DFT results

| Formula | Symmetry | Case | Functional | Remark | Result |
|---|---|---|---|---|---|
| bixbyite In2O3 | Ia-3 | Al on In's site next to Mo on In's site, charge +1, spin 1, on the In site with 6 O at a mean 2.18 Å and the In site with 6 O at a mean 2.19 Å, about C1 symmetry, nucleus: In with 6 O at 2.12 to 2.26 Å, 3.3 Å from the atom with the most spin | PBEsol on HSE06 geometries | not a gapped ground state in this method | quadrupole coupling eQVzz/h of ¹¹⁵In 140 MHz; net spin on the atom (in its Voronoi cell) 0.014 electrons |
| InGaZnO4 | P2/m | Tc on the Ga site, Ga and Zn ordered in rows, charge +1, spin 3/2, about Cs symmetry, nucleus: In with 6 O at 2.13 to 2.23 Å, 3.66 Å from the atom with the most spin, mean of 2 alike | r2SCAN on HSE06 geometries | the sign means little, as η is near 1 | quadrupole coupling eQVzz/h of ¹¹⁵In 150 MHz |